Computed values

When Ca3SiO4Br2 (space group P-1) is calculated with r²SCAN+rVV10, the theoretical minimum direct band gap is 5.08 eV.

We ran r²SCAN+rVV10 on Na2S3 (space group C2/c) and found that its cell volume per atom is 22.0 Å³ per atom.

When marcasite LiO2 is calculated with DFT-HSE06, the net magnetization is 0.00 Bohr magnetons per atom.

Experiment gives WO3 (P21/c) a bulk modulus of 27 GPa. When WO3 (space group P3) is calculated with DFT-r2SCAN, the compression modulus is 57 GPa.

When Dy6CdTiO12 (space group Cm) is calculated with DFT-r2SCAN (remark: 4f moments left out), the net magnetization is 0.00 Bohr magnetons per atom.

We ran DFT-r2SCAN on Sr2AlSiBO7 (space group P21) and found that its formation enthalpy is -3.19 eV atom⁻¹.

When YGeTe3 (space group Cmc21) is calculated with r²SCAN+rVV10, the cell volume per atom is 34.1 Å³ per atom.

We ran r²SCAN, for the best-conducting or the mean polarisation on ordered Na1.5Li14.5Cu5Al11 (space group I-43m) and found that its lowest plasmon energy for the electric field along the most conductive direction or averaged over directions is 2.10 eV.

When LiCu5AgBe3 (space group P4mm) (spin-orbit: if heavy) is calculated with linear response in r²SCAN, the electron-phonon coupling strength is 0.31.

We ran DFT-r2SCAN on DyNi3Al9 (space group R32) and found that its ρ_calc is 4.69 g/cm³, its formation energy with respect to competing phases is -23 meV per atom and its density of states at the Fermi level is 0.17 per eV per atom.

When Pt2GaSe2 (space group P63/mmc) is calculated with rev-vdW-DF2, the formation enthalpy is -0.35 eV atom⁻¹.

We ran strained cells' stresses (r²SCAN) on Ba4ZnGa12Ge4P6 (space group I-43m) (temperature: 600, bands: hse06, carriers: electrons, doping: 19) and found that its longitudinal modulus used as AMSET input is 110 GPa.

When Mo3C2 (space group R-3c) is calculated with r²SCAN with the coupling to phonons, the electronic heat capacity coefficient γel (r2SCAN functional) is 25.37 mJ/(mol K²).

When SrZnSbI (space group P-3m1) is calculated with DFT-HSE06, the theoretical minimum direct band gap is 0.55 eV.

We ran r²SCAN+rVV10 on the (112) surface of TaOsAs (space group Pnma) and found that its vacuum work function is 4.67 eV.

When Fe2Ga3N5 (space group Cmc21) is calculated with DFT-r2SCAN, the net magnetization is 0.00 Bohr magnetons per atom.